First-principles data

[r2SCAN-D4/SMD//B3LYP-D4] the aqueous cleavage of the Si-N bond of SiF3-NHSiH3 (a cluster model of silicon nitride) by HF2⁻, 1 further explicit water, etchant at 1 mol/L, an alternative to the lowest path found, associative path (remark: this method missed its lab check; rough, as a constrained structure stands in for a saddle; the vibrations don't confirm a saddle; with so few waters the barrier may be far off; ωB97M-V's Si-N barriers are far below those from measured etch rates): ΔG‡ at 25 °C (maximum rise in G from the reactants or any prior minimum) = 35.6 kJ/mol